First-principles data

r2SCAN meta-GGA run on interstitial B at the coincidence interface of C54 TiSi2(001) with bcc Ta(110), one solute atom per 1.18 nm², matched at 6:15 surface cells, rotated by 10.7°, Ta strained by 1.6% and 0.2%, with a the shortest axis and c the longest (remark: not checked against measurements; an idealized interface, with no sites tried inside the Ta; the conductor would break within itself first) finished: free-surface segregation energy (interstitial, bulk TiSi2 reference, solute on the TiSi2 fracture face, negative = binding) = -0.77 eV
r2SCAN meta-GGA run on interstitial H at the coincidence interface of C54 TiSi2(001) with Ta-terminated WC-type TaN(0001), one solute atom per 1.38 nm², matched at 7:19 surface cells, rotated by 4.2°, TaN strained by -1.2% and -1.8%, with a the shortest axis and c the longest (remark: not checked against measurements; an idealized interface, with no sites tried inside the TaN; the host has moments that may be an artifact; the conductor would break within itself first) finished: E_seg,FS (interstitial site in bulk TiSi2, solute on the TaN fracture surface, negative if favourable) = -1.99 eV
r²SCAN+rVV10 run on interstitial F at the coincidence interface of C54 TiSi2(001) with two sheets of graphene, one solute atom per 0.59 nm², matched at 1:4 surface cells, rotated by 0.1°, graphene strained by -2.8% and -3.4%, with a the shortest axis and c the longest (remark: not checked against measurements; an idealized interface, with no sites tried inside the graphene) finished: free-surface segregation energy (interstitial, bulk TiSi2 reference, solute on the TiSi2 fracture face, negative = binding) = -4.48 eV